Calculations on the etch step (*Si)(*SiH)2Si• + COF2(g) → (*Si)(*SiH)2SiF + COF(g) (the dangling bond taking F from COF2) on H-terminated Si(110) (one H per surface Si atom) (in-plane cell area of 1.25 nm²) with transition-state theory on HSE06-D3(BJ)//r2SCAN+rVV10 with a ωB97M-V cluster correction (remark: r2SCAN+rVV10 missed its lab check on barriers; semilocal DFT tends to lower or remove radicals' barriers) yield a decadic logarithm of the barrier-crossing frequency per vacant site in s⁻¹ from the gas at 1 Torr and 25 °C of -20.0, a decadic logarithm of the barrier-crossing frequency per vacant site in s⁻¹ from the gas at 1 Torr and 250 °C of -10.2, a decadic logarithm of the barrier-crossing frequency per vacant site in s⁻¹ from the gas at 1 Torr and 600 °C of -4.8, a log10 of the rate constant in s⁻¹ for reaction from the adsorbed state at 25 °C of -11.8 and a log10 of the rate constant in s⁻¹ for reaction from the adsorbed state at 250 °C of -1.3.
Calculations on the reaction CH3CH2I* → C2H5* + I* on Rh(111) precovered with 1.9 (EtCp) per nm² (1.57 nm² cell) with harmonic transition-state theory on optB88-vdW//rev-vdW-DF2 (remark: the same calculation in rev-vdW-DF2 missed its lab check on clean surfaces' barriers; any barrier to entering the layer is left out) yield a log10(sr) at 300 °C, with sr the reactive sticking coefficient without blocking by the layer of 0.0.
With rev-vdW-DF2, we obtain for the elementary step SiF2I2* + * → SiFI2* + F* on Mo5Si3(110) with Si termination (remark: not checked against measurements) a ΔE_rxn (species adsorbed separately) of -0.90 eV.
Calculations on solid Ru(hfac)3 (molecular crystal, space group P21/c, 4 formula units per primitive cell, hypothetical packing copied from the Cr analogue) with PBE0-D4//rev-vdW-DF2 (remark: the same calculation in rev-vdW-DF2 missed its lab check on differences between like compounds) yield an energy of sublimation in the static-lattice approximation of 108.7 kJ mol⁻¹, a subl. enthalpy (298 K, ΔE_static − 2RT approximation) of 103.8 kJ mol⁻¹ and a D4 contribution to ΔE_sub (static) of 128.9 kJ mol⁻¹.
Calculations on the recoil ejection of Cl from the surface of AlN(0001), with NH2 on three in four of the top Al atoms and NH3 on the rest, then modified (NH2 replaced by Cl: 1.0 per nm²) (momentum imparted along the outward normal to Cl lying 0.22 Å below the uppermost atom and held to the surface by 1 Cl-Al bond, 1.00 nm² surface cell at 0 K) with RPBE on r2SCAN geometries (remark: not checked against measurements) yield an energy to remove a neutral Cl atom to infinity without relaxation of 4.67 eV.
With r2SCAN+rVV10, we obtain for a bilayer of GaSe-type GaInS2 (S-In-Ga-S from the bottom) on GaSe-type GaInS2 (S-Ga-In-S from the bottom) with its upper layer shifted 1/6 of the cell's long diagonal from AbbA AccA stacking (sites lettered from the bottom, anions in capitals, AbbA BaaB is at 1/3) (remark: not checked against measurements) an energy relative to AbbA BaaB stacking of 43.48 meV per unit cell and a spacing of the atomic planes bounding the van der Waals gap of 3.439 Å.
With rev-vdW-DF2, we obtain for the band of the O-H stretch of OH bonded to Si (one mode per cell) at the reacting site before the step O-SiMe3* + Si2Cl6 → O-Si(SiCl3)Cl2* + SiMe3Cl (earlier: SiMe3(NMe2) binds at O-H and loses NMe2 as HNMe2; SiCl3 = trichlorosilyl) on OH-terminated α-cristobalite SiO2(101) with 4.9 single Si-OH groups per nm² (simulation cell of 1.6 nm²) (remark: such values missed their lab check in r2SCAN+rVV10) a band position (harmonic approximation) of 3653 cm^-1.
With HSE06 on r2SCAN geometries, we obtain for a Zn atom (bonded to 4 O; 3.76 Å from the defect) at an O vacancy holding one H (charge +1; as H on metal; the missing O was bonded to 2 Ga and 2 Zn; nearest metals Zn at 1.8 Å, Ga at 1.9 Å, Ga at 2.4 Å, Zn at 2.4 Å and Ga at 3.5 Å) in amorphous oxide with a metal composition of In:Ga:Zn = 1:3:6 (remark: such values missed their lab check; a learned potential made the glass) a ⁶⁷Zn quadrupolar coupling constant C_Q of -27.8 MHz.
With r2SCAN meta-GGA, we obtain for the (N_O + N_O) complex in α-quartz germania in P3121 (in the q = 0 charge state) (remark: such values missed their lab check) a germanium 2p initial-state core-level shift (CLS) in binding energy with respect to the pristine crystal, for the one atom with the lower value among 2 inequivalent types 1.9 Å from the center of the defect of 0.09 eV, an initial-state chemical shift of the germanium 2p binding energy, referenced to the perfect lattice, for the atom with the higher value of 2 distinct kinds lying 1.9 Å from the centre of the defect of 0.19 eV, an initial-state Ge 2p BE shift vs. pristine bulk (one atom, 2.6 Å from defect center) of -0.01 eV, an initial-state O 1s BE shift vs. pristine bulk (one atom, 2.7 Å from defect center) of -0.05 eV, an average change in oxygen 1s binding energy from its perfect-crystal value for 3 atoms 2.9 Å from the defect center (initial-state approximation) of 0.02 eV and an initial-state Ge 2p BE shift vs. pristine bulk (one atom, 3.0 Å from defect center) of 0.16 eV.
Calculations on the (Y_Zr + Hf_Zr) complex in monoclinic zirconium dioxide (charge +1, spin 1, about C1 symmetry, nucleus: Hf with 7 O at 2.04 to 2.26 Å, part of the defect, 3.83 Å from the atom with the most spin) with HSE06 hybrid DFT yield a site spin magnetisation (Voronoi-cell integration) of 0.000 electrons.
With B3LYP-D4/C-PCM, we obtain for the oxidative attack of H2O2 on the Si–Si bond of SiH(SiH3)2–SiH3 (a cluster representing silicon) in water (stepwise oxidation mechanism, 2 additional explicit waters, etchant concentration 1 mol/L) (remark: this method missed its lab check) a rise in G at 25 °C evaluated between the same two points as the ωB97M-V barrier of 128.8 kJ mol⁻¹.
Calculations on a Zn atom (bonded to 3 O and 1 H; to 4 O without the defect; 1.82 Å from the defect) at an O vacancy holding two H (charge 0; as two H on metals; the missing O was bonded to 1 Ga and 2 Zn; nearest metals Ga at 1.8 Å, Zn at 2.0 Å, Zn at 2.1 Å, Zn at 2.8 Å and Zn at 3.7 Å) in amorphous GaZnO_x (Ga/Zn = 1/1) with LAK on r2SCAN geometries (remark: such values missed their lab check; a learned potential made the glass) yield a ⁶⁷Zn quadrupolar coupling constant C_Q of -23.0 MHz.